DFT results

WC gives Mg2CdC3N6 (space group C2/m) (remark: doubtful: it includes the strain energy of another functional's geometry) a ΔH_f of -0.48 eV per atom. MACE-MPA-0 (machine-learned potential) gives TaPd2Ga (space group P4/mmm) a ΔH_f of -0.46 eV per atom.